Relaxed structures from a DFT study of interstitial As in Zn2SnO4 (P4122)

They can include metastable forms and reference structures, such as a clean host or a free molecule. Learned potentials proposed many of the starting structures, and made any amorphous part.

A periodic cell (AsO160Sn40Zn80, charge +2, atomic moments summing to 0.8 μB), relaxed in r2SCAN:
281
Lattice="6.133 12.266 -8.6148 6.133 12.266 8.6148 12.266 -6.133 -8.6148" pbc="T T T"
Zn 17.092 6.101 -15.161
O 18.33 7.704 -15.121
O 16.777 9.396 -13.058
O 16.853 3.166 -13.028
O 17 5.969 -12.975
Sn 15.347 4.603 -12.947
O 14.03 6.176 -12.866
Zn 18.406 10.883 -12.917
O 13.952 9.22 -12.802
Zn 15.582 7.959 -12.489
As 17.16 6.691 -11.219
O 15.215 4.537 -10.876
O 15.148 10.682 -10.863
O 12.256 10.771 -10.853
Zn 13.644 0.002 -10.768
Sn 13.702 3.065 -10.758
O 12.339 4.585 -10.848
O 18.658 7.543 -10.81
Sn 19.909 9.215 -10.78
O 18.46 10.631 -10.824
Zn 19.764 12.256 -10.775
O 12.329 1.577 -10.715
O 15.199 1.586 -10.684
Zn 13.563 6.151 -10.714
O 12.235 7.728 -10.691
Sn 13.558 9.275 -10.673
O 18.46 13.82 -10.711
O 21.322 13.835 -10.692
O 14.936 7.74 -10.585
Zn 10.702 4.571 -9.695
Zn 10.648 10.732 -9.671
Zn 16.822 10.693 -9.704
Zn 16.864 4.524 -9.64
O 13.831 0.064 -8.671
O 13.855 2.94 -8.696
O 7.711 9.049 -8.705
O 7.701 12.331 -8.662
O 13.833 12.332 -8.673
O 19.967 12.306 -8.685
O 19.981 15.184 -8.694
Zn 12.277 -4.743 -8.627
O 10.709 0.059 -8.556
Zn 12.268 1.379 -8.613
Sn 15.332 1.429 -8.609
O 10.695 6.179 -8.562
O 13.818 6.183 -8.624
Zn 12.241 7.493 -8.584
Sn 9.2 7.558 -8.626
O 13.794 9.102 -8.623
O 10.698 12.336 -8.551
O 16.832 12.31 -8.575
Zn 18.401 13.63 -8.619
Zn 12.267 13.652 -8.613
Sn 15.341 13.698 -8.618
Sn 21.467 13.683 -8.63
O 10.698 2.928 -8.533
O 16.829 6.225 -8.526
Zn 18.465 7.481 -8.462
Sn 15.277 7.59 -8.535
O 16.823 9.023 -8.54
O 10.684 9.066 -8.539
O 16.834 15.191 -8.531
Zn 7.731 10.695 -7.572
Zn 19.956 16.827 -7.551
Zn 13.841 -1.55 -7.542
Zn 7.691 4.567 -7.546
Zn 13.818 4.561 -7.499
Zn 19.956 10.7 -7.546
Zn 13.827 10.756 -7.497
O 9.352 7.704 -6.558
O 21.602 13.845 -6.556
O 9.358 -4.558 -6.505
Sn 10.849 -3.025 -6.5
Zn 10.907 0.018 -6.462
O 9.344 1.575 -6.543
O 12.215 1.576 -6.515
O 15.472 1.579 -6.541
Sn 10.832 3.069 -6.46
Zn 10.874 6.124 -6.455
O 6.085 7.678 -6.528
O 12.207 7.687 -6.507
O 15.468 7.726 -6.497
O 18.338 7.703 -6.458
Sn 4.714 9.169 -6.5
Sn 10.85 9.195 -6.474
Sn 16.968 9.212 -6.45
Zn 10.901 12.276 -6.459
Zn 17.025 12.267 -6.464
O 9.343 13.844 -6.537
O 12.217 13.837 -6.516
O 15.486 13.84 -6.549
O 18.349 13.828 -6.525
Sn 10.841 15.334 -6.462
Sn 16.979 15.329 -6.463
Zn 16.97 18.37 -6.485
O 9.324 -1.553 -6.394
O 12.226 -1.548 -6.399
O 9.333 4.549 -6.376
O 12.2 4.568 -6.394
O 15.476 4.556 -6.367
Zn 17.006 6.131 -6.414
O 6.099 10.665 -6.445
O 9.355 10.675 -6.391
O 12.206 10.708 -6.393
O 15.484 10.698 -6.371
O 18.347 10.698 -6.417
O 12.214 16.833 -6.407
O 15.482 16.818 -6.383
O 18.364 16.84 -6.382
O 21.648 16.838 -6.379
Zn 19.836 19.915 -5.572
Zn 7.689 1.585 -5.405
Zn 13.827 1.553 -5.382
Zn 7.712 7.641 -5.415
Zn 13.803 7.694 -5.353
Zn 7.698 13.796 -5.381
Zn 13.837 13.821 -5.393
Zn 19.958 13.8 -5.401
O 10.714 -0.041 -4.351
O 4.554 3.206 -4.388
O 10.689 3.207 -4.389
O 16.822 3.207 -4.379
O 4.567 6.067 -4.373
O 10.696 6.067 -4.359
O 10.72 9.319 -4.4
O 16.832 9.348 -4.384
Zn 6.279 10.699 -4.403
O 10.727 12.203 -4.358
O 16.848 12.211 -4.362
O 10.696 15.474 -4.392
O 16.838 15.472 -4.395
O 10.713 18.341 -4.367
O 16.862 18.332 -4.369
Sn 9.18 -1.354 -4.327
Zn 6.082 -1.334 -4.318
O 7.653 -0.053 -4.266
Sn 9.198 4.693 -4.306
Sn 15.326 4.695 -4.295
Zn 6.134 4.751 -4.308
Zn 12.262 4.754 -4.301
O 16.826 6.071 -4.344
Sn 9.258 10.805 -4.329
Sn 15.346 10.84 -4.297
Zn 12.294 10.882 -4.307
Zn 18.405 10.891 -4.304
O 7.738 12.153 -4.259
O 13.847 12.211 -4.253
O 19.969 12.211 -4.251
Sn 9.215 16.974 -4.319
Zn 12.281 17.016 -4.312
Sn 15.344 16.957 -4.309
Zn 18.413 17.023 -4.313
O 13.849 18.334 -4.255
O 13.833 -0.07 -4.246
O 7.709 3.199 -4.223
O 13.844 3.199 -4.22
O 7.698 6.063 -4.249
O 13.828 6.07 -4.244
O 7.769 9.285 -4.234
O 13.855 9.344 -4.217
O 19.976 9.345 -4.217
O 7.731 15.457 -4.221
O 13.857 15.466 -4.227
O 19.959 15.474 -4.235
Zn 4.567 1.57 -3.22
Zn 10.715 1.581 -3.227
Zn 4.578 7.653 -3.218
Zn 10.723 7.679 -3.237
Zn 16.848 7.699 -3.234
Zn 10.752 13.829 -3.249
Zn 16.848 13.827 -3.238
Zn 10.705 19.953 -3.233
Zn 16.792 19.955 -3.247
Sn 7.563 3.066 -2.153
Sn 13.697 3.059 -2.152
O 9.056 4.547 -2.237
O 2.927 4.562 -2.236
O 6.186 4.56 -2.21
O 12.328 4.562 -2.2
O 15.183 4.555 -2.227
Sn 7.601 9.145 -2.159
Sn 13.716 9.198 -2.15
O 9.126 10.63 -2.249
O 6.257 10.674 -2.215
O 12.347 10.698 -2.203
O 15.201 10.69 -2.231
O 18.462 10.707 -2.204
Zn 13.658 12.27 -2.154
Sn 13.716 15.328 -2.157
O 9.091 16.83 -2.238
O 12.34 16.825 -2.213
O 15.209 16.818 -2.243
Zn 13.643 18.394 -2.16
Sn 13.681 21.458 -2.157
Zn 7.516 0.034 -2.15
O 2.923 1.581 -2.063
O 6.186 1.571 -2.099
O 9.06 1.574 -2.076
Zn 7.505 6.11 -2.148
Zn 13.645 6.127 -2.15
O 6.195 7.683 -2.097
O 9.078 7.679 -2.069
O 12.335 7.699 -2.101
O 15.199 7.706 -2.066
O 18.46 7.706 -2.097
Sn 19.834 9.207 -2.147
Zn 7.792 12.16 -2.116
O 9.11 13.842 -2.057
O 12.339 13.831 -2.094
O 15.208 13.841 -2.07
O 12.317 19.955 -2.102
O 15.173 19.97 -2.079
Zn 4.571 4.578 -1.081
Zn 10.702 4.564 -1.089
Zn 16.834 4.572 -1.094
Zn 10.756 10.695 -1.06
Zn 16.842 10.724 -1.089
Zn 10.742 16.839 -1.07
O 1.571 2.931 -0.075
O 7.718 2.922 -0.086
O 7.696 6.18 -0.053
O 7.717 9.048 -0.089
O 13.846 9.051 -0.07
O 13.837 12.324 -0.055
O 7.678 15.149 -0.105
O 13.851 15.187 -0.085
O 13.837 18.447 -0.06
Sn 3.067 1.443 0.008
O 10.693 6.176 0.046
O 13.834 6.196 -0.029
O 16.838 6.197 0.04
Zn 6.138 7.498 0.007
Sn 9.195 7.547 0.002
Zn 12.243 7.502 -0.038
Sn 15.334 7.564 -0.002
O 7.729 12.311 -0.044
Zn 12.281 13.642 0
Sn 9.229 13.7 0.021
Sn 15.341 13.696 -0.001
Zn 12.274 19.756 -0.012
O 4.555 2.933 0.086
O 4.567 6.194 0.053
O 4.561 9.054 0.097
O 10.676 9.055 0.081
O 16.814 9.062 0.074
O 10.714 12.315 0.064
O 10.687 15.197 0.091
O 10.703 18.45 0.057
O 10.685 21.32 0.063
Zn 7.688 4.561 1.072
Zn 7.684 10.678 1.084
Zn 13.814 10.712 1.067
O 12.128 7.68 2.043
Zn 4.764 6.132 2.15
O 6.074 7.7 2.1
O 9.32 7.709 2.07
Sn 10.793 9.209 2.145
O 9.333 13.85 2.078
O 12.202 13.827 2.096
Zn 10.888 18.384 2.148
O 3.213 4.558 2.234
Sn 4.7 9.195 2.172
O 6.068 10.703 2.205
O 9.325 10.697 2.238
O 12.209 10.675 2.229
Zn 10.89 12.268 2.158
Sn 10.836 15.334 2.163
O 9.331 16.814 2.233
O 12.211 16.826 2.207
Zn 7.679 7.684 3.236
Zn 7.707 13.826 3.272
O 10.694 9.351 4.219
O 10.665 12.228 4.244
Sn 9.182 10.835 4.31
Zn 6.125 10.889 4.316
Sn 9.199 16.964 4.308
O 7.707 9.336 4.389
O 7.685 12.204 4.372
O 6.188 10.701 6.411
O 9.043 10.685 6.377
Zn 7.505 12.268 6.468

A periodic cell (AsO160Sn40Zn80, charge +4, atomic moments summing to 0.9 μB), relaxed in r2SCAN with forces of up to 0.10 eV/Å left:
281
Lattice="6.133 12.266 -8.6148 6.133 12.266 8.6148 12.266 -6.133 -8.6148" pbc="T T T"
O 18.361 7.71 -15.152
Zn 17.029 6.135 -15.081
O 16.824 3.224 -13.009
O 16.835 6.086 -12.986
O 16.819 9.336 -13.004
Sn 15.333 4.714 -12.923
Zn 18.402 10.895 -12.92
O 13.822 6.093 -12.841
O 19.979 9.344 -12.835
O 13.848 9.354 -12.828
Zn 16.858 7.685 -11.853
O 15.191 4.569 -10.854
Zn 13.644 0.033 -10.77
Sn 13.702 3.082 -10.764
O 12.323 4.592 -10.831
Zn 13.639 6.133 -10.763
Sn 13.77 9.197 -10.768
Sn 19.829 9.198 -10.762
O 12.308 10.69 -10.792
O 15.183 10.733 -10.836
O 18.459 10.701 -10.825
Zn 19.777 12.272 -10.766
O 12.324 1.588 -10.712
O 15.193 1.587 -10.68
O 15.188 7.698 -10.679
O 18.453 7.702 -10.708
O 12.228 7.838 -10.717
O 18.453 13.837 -10.698
O 21.337 13.838 -10.686
Zn 10.795 9.409 -10.278
Zn 10.707 4.547 -9.698
Zn 16.835 4.581 -9.697
Zn 16.878 10.687 -9.682
O 13.838 0.081 -8.676
O 13.844 2.946 -8.695
O 13.829 6.192 -8.68
O 7.744 9.035 -8.69
O 13.845 9.07 -8.702
O 7.754 12.331 -8.685
O 19.965 12.321 -8.673
O 19.982 15.186 -8.697
Zn 12.242 -4.743 -8.623
O 10.706 0.056 -8.561
Zn 12.264 1.39 -8.616
Sn 15.334 1.461 -8.606
Zn 18.4 7.503 -8.61
Sn 15.342 7.555 -8.596
O 16.798 12.31 -8.569
O 13.675 12.45 -8.609
O 10.852 12.526 -8.643
Zn 18.422 13.632 -8.612
Sn 15.394 13.734 -8.626
Sn 21.47 13.696 -8.616
O 10.686 2.92 -8.53
O 10.698 6.134 -8.527
O 16.835 6.187 -8.548
Zn 12.281 7.429 -8.511
Sn 9.176 7.478 -8.533
O 16.815 9.057 -8.53
As 12.299 13.714 -8.547
O 16.823 15.217 -8.544
O 10.704 8.916 -8.447
Zn 19.979 16.837 -7.554
Zn 13.796 -1.489 -7.517
Zn 7.694 4.543 -7.538
Zn 13.838 4.565 -7.515
Zn 13.787 10.629 -7.462
Zn 7.69 10.692 -7.543
Zn 19.949 10.705 -7.549
O 12.219 13.814 -6.636
O 15.459 13.85 -6.578
O 9.351 -4.554 -6.546
Sn 10.838 -3.064 -6.469
Zn 10.898 0.01 -6.468
O 9.342 1.574 -6.543
O 12.212 1.568 -6.512
O 15.482 1.587 -6.534
Sn 10.839 3.067 -6.462
O 6.08 7.706 -6.52
O 9.327 7.69 -6.486
O 12.216 7.698 -6.457
O 15.467 7.716 -6.534
O 18.343 7.699 -6.507
Sn 4.701 9.207 -6.463
Sn 16.966 9.199 -6.458
Zn 17.026 12.26 -6.456
O 9.376 13.829 -6.525
O 18.333 13.823 -6.534
O 21.608 13.848 -6.548
Sn 16.983 15.334 -6.468
Zn 17.038 18.38 -6.502
O 9.335 -1.579 -6.385
O 12.2 -1.559 -6.391
O 9.333 4.548 -6.371
O 12.217 4.563 -6.392
O 15.489 4.567 -6.365
Zn 10.902 6.117 -6.418
Zn 17.032 6.133 -6.445
Sn 10.822 9.18 -6.413
O 6.082 10.706 -6.419
O 9.349 10.705 -6.383
O 12.156 10.729 -6.413
O 15.453 10.694 -6.391
O 18.334 10.701 -6.409
Zn 10.806 12.241 -6.37
Sn 10.795 15.385 -6.414
O 12.208 16.822 -6.393
O 15.465 16.802 -6.393
O 18.356 16.824 -6.425
O 21.61 16.834 -6.378
Zn 7.7 1.563 -5.417
Zn 13.829 1.571 -5.383
Zn 7.664 7.697 -5.358
Zn 19.959 13.846 -5.401
Zn 19.976 19.944 -5.397
Zn 13.841 7.682 -5.338
Zn 7.658 13.831 -5.347
Zn 13.906 13.814 -5.345
Zn 6.187 -1.394 -4.388
O 10.697 -0.052 -4.353
O 10.679 3.203 -4.388
O 16.85 3.213 -4.378
O 4.579 3.301 -4.429
O 4.561 6.106 -4.367
O 10.68 9.35 -4.362
O 16.822 9.35 -4.394
O 16.81 12.217 -4.378
O 16.811 15.444 -4.407
O 10.688 15.46 -4.381
O 10.706 18.337 -4.355
O 16.849 18.261 -4.436
Sn 9.222 -1.435 -4.332
O 7.702 -0.058 -4.257
Sn 9.206 4.704 -4.31
Zn 12.284 4.747 -4.297
Sn 15.347 4.699 -4.293
Zn 6.134 4.812 -4.328
O 10.708 6.066 -4.339
O 16.855 6.074 -4.341
Sn 9.181 10.83 -4.288
Sn 15.324 10.832 -4.308
Zn 6.125 10.892 -4.307
Zn 12.25 10.886 -4.274
Zn 18.38 10.909 -4.311
O 7.694 12.211 -4.252
O 10.687 12.218 -4.342
O 13.812 12.204 -4.273
O 19.937 12.231 -4.259
Sn 15.323 16.924 -4.323
Sn 9.189 16.984 -4.283
Zn 12.265 17.037 -4.283
Zn 18.427 16.973 -4.331
O 13.826 -0.048 -4.247
O 7.7 3.188 -4.222
O 13.857 3.206 -4.216
O 7.701 6.071 -4.233
O 13.848 6.067 -4.236
O 7.7 9.344 -4.219
O 13.833 9.352 -4.224
O 13.823 15.454 -4.238
O 19.974 15.483 -4.227
O 13.86 18.341 -4.238
Zn 16.851 19.833 -3.424
Zn 10.746 1.569 -3.251
Zn 4.489 1.781 -3.346
Zn 4.569 7.723 -3.23
Zn 10.708 7.682 -3.209
Zn 16.833 7.705 -3.239
Zn 10.7 13.825 -3.187
Zn 16.846 13.812 -3.221
Zn 10.714 19.965 -3.231
O 2.941 4.552 -2.258
O 15.185 16.824 -2.252
Zn 7.645 0.012 -2.232
Sn 7.585 3.098 -2.183
O 6.183 4.542 -2.201
O 9.067 4.547 -2.229
O 12.342 4.568 -2.208
O 15.214 4.551 -2.227
Zn 7.513 6.149 -2.152
Zn 13.659 6.135 -2.152
Sn 19.822 9.242 -2.169
O 6.186 10.705 -2.206
O 9.048 10.694 -2.228
O 12.327 10.703 -2.203
O 15.186 10.7 -2.24
O 18.455 10.729 -2.223
Sn 13.698 15.32 -2.152
O 9.057 16.82 -2.229
O 12.318 16.813 -2.215
Zn 13.627 18.365 -2.153
O 15.356 22.894 -2.231
O 9.029 1.568 -2.06
Sn 13.713 3.065 -2.149
O 6.187 7.697 -2.095
O 9.053 7.714 -2.067
O 12.331 7.699 -2.095
O 15.202 7.723 -2.071
O 18.47 7.733 -2.097
Sn 7.555 9.204 -2.148
Sn 13.701 9.201 -2.149
Zn 7.5 12.264 -2.145
Zn 13.647 12.261 -2.147
O 9.048 13.842 -2.068
O 12.33 13.823 -2.103
O 15.191 13.841 -2.074
O 12.363 19.947 -2.108
Sn 13.716 21.447 -2.129
O 6.162 1.52 -2.029
O 2.986 1.568 -2.024
O 15.348 20.087 -2.027
Zn 4.623 -0.316 -1.923
Zn 10.739 4.605 -1.09
Zn 16.844 4.568 -1.066
Zn 4.559 4.665 -1.1
Zn 10.701 10.709 -1.098
Zn 16.833 10.717 -1.086
Zn 10.701 16.848 -1.083
O 7.701 2.932 -0.076
O 1.57 2.989 -0.09
O 7.696 6.203 -0.057
O 13.841 6.195 -0.055
O 7.71 9.067 -0.075
O 13.843 9.059 -0.079
O 7.705 15.188 -0.075
O 13.838 15.179 -0.082
O 13.81 18.423 -0.081
O 16.849 6.198 0.043
Zn 6.128 7.535 0.003
Zn 12.277 7.506 -0.009
Sn 9.199 7.581 -0.002
Sn 15.338 7.569 -0.003
O 7.7 12.326 -0.044
O 10.698 12.336 0.014
O 13.827 12.329 -0.047
Zn 12.27 13.646 -0.013
Sn 9.19 13.703 -0.002
Sn 15.338 13.691 -0.001
O 10.704 18.456 0.049
Zn 12.254 19.778 0
Sn 2.992 1.529 0.059
O 4.558 2.967 0.11
O 4.565 6.208 0.078
O 10.697 6.204 0.054
O 4.567 9.073 0.093
O 10.689 9.073 0.079
O 16.83 9.066 0.077
O 10.688 15.188 0.068
O 10.705 21.321 0.078
Zn 7.692 4.65 1.112
Zn 7.679 10.709 1.063
Zn 13.841 10.706 1.052
Zn 10.896 12.255 2.045
O 6.084 7.703 2.11
O 9.343 7.732 2.076
O 12.214 7.703 2.109
Sn 10.847 9.196 2.129
O 9.372 13.817 2.092
O 12.177 13.814 2.133
Sn 10.836 15.353 2.117
Zn 10.897 18.415 2.142
Zn 4.753 6.161 2.173
Sn 4.711 9.211 2.162
O 6.102 10.701 2.237
O 9.383 10.742 2.24
O 12.201 10.723 2.206
O 9.333 16.825 2.22
O 12.213 16.841 2.197
O 3.183 4.564 2.252
Zn 7.694 7.68 3.225
Zn 7.693 13.825 3.217
O 10.707 9.348 4.22
Sn 9.181 10.821 4.271
Zn 6.132 10.883 4.323
Sn 9.178 17.023 4.276
O 7.743 9.33 4.422
O 7.728 12.215 4.408
O 7.75 15.464 4.39
O 10.716 12.181 4.598
O 6.248 10.7 6.438
Zn 7.448 12.303 6.462

A periodic cell (AsO64Sn16Zn32, charge +1), relaxed in r2SCAN with forces of up to 0.16 eV/Å left:
113
Lattice="6.133 6.133 -8.6148 6.133 -6.133 -8.6148 -6.133 6.133 -8.6148" pbc="T T T"
O 6.055 4.621 -23.654
Zn 4.779 6.21 -23.665
O 4.53 3.255 -21.593
O 4.565 6.105 -21.604
O 7.683 3.227 -21.458
Zn 6.127 4.773 -21.531
O 2.94 4.527 -19.491
Sn 7.539 3.067 -19.388
O 6.173 4.569 -19.445
O 2.926 1.556 -19.301
O 6.188 1.563 -19.319
O 9.056 1.585 -19.297
O 2.962 7.718 -19.303
Zn 4.568 4.6 -18.295
O 1.945 5.942 -17.372
O 1.566 0.053 -17.28
O 7.679 0.052 -17.281
O 1.584 2.862 -17.349
O 7.722 2.936 -17.316
O 1.63 9.054 -17.292
O 10.694 0.043 -17.152
O 4.581 0.054 -17.168
Sn 3.086 1.41 -17.233
Zn 6.132 1.392 -17.229
Sn 9.176 1.399 -17.218
O 4.668 6.198 -17.155
Sn 3.145 7.536 -17.239
O 4.546 2.939 -17.131
Zn 0.05 7.926 -17.069
Zn 1.85 4.377 -16.179
O 3.206 1.596 -15.16
O 9.35 1.615 -15.151
O -0.106 4.769 -15.181
O 3.196 7.698 -15.166
Zn 4.741 -0.004 -15.078
O 6.094 1.533 -15.133
O -0.047 1.674 -15.132
Sn 4.755 3.039 -15.056
Sn -1.457 3.134 -15.106
Zn 4.827 6.111 -15.079
O 3.198 -1.576 -15.005
O 9.302 -1.529 -14.989
O 6.126 4.538 -14.998
Sn -1.492 9.295 -15.032
O 3.29 4.544 -14.948
O -0.12 7.823 -14.913
Zn -1.501 6.343 -14.769
Zn 1.567 1.584 -13.99
Zn 7.709 1.566 -14.01
Zn 1.592 7.708 -13.95
O 4.503 -2.936 -13.001
Sn 3.036 -1.414 -12.95
Zn 6.137 -1.361 -12.989
O 4.544 -0.052 -12.988
O 4.579 3.195 -12.985
O -1.503 3.265 -13.031
O 4.594 6.065 -12.97
O 7.741 -2.937 -12.878
Sn 9.188 -1.397 -12.917
O 1.548 -0.032 -12.875
O 7.7 -0.03 -12.872
Sn -3.068 4.681 -12.869
Sn 3.099 4.704 -12.896
Zn 6.15 4.739 -12.908
O 1.575 6.059 -12.87
O 1.575 3.248 -12.849
O 7.737 3.188 -12.828
Zn 0.005 4.772 -12.838
O -1.57 6.069 -12.832
Zn -1.527 1.588 -11.874
Zn 4.567 7.675 -11.856
Zn 4.593 1.546 -11.835
Zn -1.564 7.761 -11.806
O 6.196 -1.61 -10.997
O 2.875 -1.585 -10.9
Sn 7.583 -3.089 -10.822
Zn 1.342 0.005 -10.758
Zn 7.558 -0.002 -10.804
Sn 7.591 3.043 -10.775
Sn 1.456 3.071 -10.767
O -3.193 4.527 -10.815
O 6.207 4.534 -10.794
O 0.086 4.572 -10.785
O 2.941 4.561 -10.838
Zn 1.388 6.145 -10.762
O 6.185 -4.568 -10.721
O 6.22 1.548 -10.692
O 0.069 1.598 -10.74
O 2.944 1.589 -10.667
Zn 4.524 -1.914 -9.962
Zn -1.534 4.573 -9.67
Zn 4.575 4.593 -9.691
O 1.463 0.097 -8.672
O 1.577 2.947 -8.692
Zn 6.13 -4.771 -8.616
O 4.029 -0.329 -8.584
Zn -0.002 1.44 -8.614
Sn 3.002 1.423 -8.601
O 4.538 -3.287 -8.547
O -1.561 2.932 -8.514
O 4.524 2.917 -8.5
As 5.878 -0.493 -8.442
Zn 1.592 -1.524 -7.567
Zn -4.57 4.606 -7.515
Zn 1.526 4.577 -7.535
O -0.063 1.576 -6.485
O 3.191 1.597 -6.532
Sn -1.453 3.051 -6.436
O -0.084 4.559 -6.41
O 3.211 -1.526 -6.314
Zn 1.524 1.542 -5.347
O 1.576 -0.072 -4.219
Zn 1.363 -0.013 -2.133
